With DFT-r2SCAN, we obtain for orthorhombic GeCoSi (space group No. 62) an average DOS within approximately ±0.4 eV of the Fermi level of 0.504 states/eV per atom.
Calculations on Ag2ZnAlTe4 (space group Ama2) with r2SCAN+SOC yield an average DOS within approximately ±0.4 eV of the Fermi level of 0.320 states/eV per atom.
With MGGAC, we obtain for Ni2AuIn (space group Fm-3m) an average DOS within approximately ±0.4 eV of the Fermi level of 0.577 states/eV per atom.
With DFT-PBEsol, we obtain for monoclinic Sr2YScAg4Zn4 (space group No. 12) (+3.38% shear, axes [001] and [010]) an average DOS within approximately ±0.4 eV of the Fermi level of 0.723 states/eV per atom, a strain-induced change in total energy of 1.364 meV atom⁻¹ and a stress in shear of 0.652 GPa.
With DFT-r2SCAN, we obtain for monoclinic Sn6Ge7Pb3 (space group No. 6) (at a pressure of 1 GPa) an average DOS within approximately ±0.4 eV of the Fermi level of 0.177 states/eV per atom.
Calculations on trigonal Ga8N3Sb5 (space group No. 156) with DFT-PBEsol yield an average DOS within approximately ±0.4 eV of the Fermi level of 0.233 states/eV per atom.
With DFT (LDA), we obtain for orthorhombic Nb12InAl3 (space group No. 47) an average DOS within approximately ±0.4 eV of the Fermi level of 1.226 states/eV per atom.
With DFT-PBEsol, we obtain for orthorhombic Lu2Pt (space group No. 62) an average DOS within approximately ±0.4 eV of the Fermi level of 0.847 states/eV per atom.